r²SCAN run on ordered Hf0.5Zr0.5N [R-3m, rhombohedral] finished: EFG tensor eigenvalue V_zz for Hf = 1.94 ×10²¹ V/m², Hf quadrupolar asymmetry parameter η_Q = 0.00, magnitude of C_Q(Hf) = 158 MHz, highest Hf NQR frequency = 33.9 MHz, EFG tensor eigenvalue V_zz for Zr = -1.04 ×10²¹ V/m², Zr quadrupolar asymmetry parameter η_Q = 0.00
r²SCAN run on Co6SbY12 [Im-3, cubic] finished: EFG tensor eigenvalue V_zz for Y = -5.64 ×10²¹ V/m², Y quadrupolar asymmetry parameter η_Q = 0.22, EFG tensor eigenvalue V_zz for Co = 6.14 ×10²¹ V/m², Co quadrupolar asymmetry parameter η_Q = 0.94, magnitude of C_Q(Co) = 62.4 MHz, highest Co NQR frequency = 12.1 MHz
r²SCAN run on In2O49P12Si2Ti6 [R-3, rhombohedral] finished: 3p-projected electron count per Si site in the occupied bands = 0.9, VBM-referenced center of mass of the occupied Si 3p partial DOS = -6.51 eV, 3p-projected electron count per P site in the occupied bands = 1.0, VBM-referenced center of mass of the occupied P 3p partial DOS = -5.29 eV, 2p-projected electron count per O site in the occupied bands = 5.0, VBM-referenced center of mass of the occupied O 2p partial DOS = -3.07 eV
r²SCAN run on O8P2PdSr [C2/c, monoclinic] finished: elastic constant C11 = 99.8 GPa, elastic constant C12 = 68.6 GPa, elastic constant C13 = 37.2 GPa, elastic constant C22 = 204 GPa, elastic constant C23 = 67.7 GPa, elastic constant C33 = 147 GPa
r2SCAN+rVV10 run on CaSe4Y2 [P2/m, monoclinic] finished: calculated electronic band gap = 1.5 eV
r²SCAN run on Cu3La2Rh [Pmm2, orthorhombic] finished: modulus of rigidity = 14.2 GPa, Young's modulus = 40.1 GPa, Poisson's ratio (μ) = 0.42, ρ = 7.57 g/cm³, incompressibility K = 77.8 GPa, A^U = 2.2
r²SCAN run on F7Na3Tl [Cm, monoclinic] finished: volume = 14 A^3/atom
HSE run on C11H16N2O2S [P-1, triclinic] finished: calculated electronic band gap = 4.3 eV
r²SCAN run on AgAuHf4N2 [Amm2, orthorhombic] finished: unscreened intraband plasma energy = 3.26 eV, minimum unscreened plasma energy over polarizations = 2.56 eV, lowest plasmon frequency = 15.23 eV, LSPR quality factor −ε′/ε″ (λ = 633 nm) = 0.01, solar absorptivity of the opaque material = 45 %, visible transmittance T_vis at a film thickness of 10 nm = 23 %
HSE run on MnO5PbPu [C2/c, monoclinic] finished: calculated minimum direct band gap = 1.66 eV
r²SCAN run on Ag5In2F12 [C2/m] finished: d_NN(Ag–F) = 2.10 Å, d_NN(In–F) = 2.10 Å
r2SCAN+rVV10 run on C11H13CuNO6 [P21, monoclinic] finished: 2p-projected electron count per C site in the occupied bands = 2.6, VBM-referenced center of mass of the occupied C 2p partial DOS = -5.27 eV, 2p-projected electron count per O site in the occupied bands = 4.8, VBM-referenced center of mass of the occupied O 2p partial DOS = -4.36 eV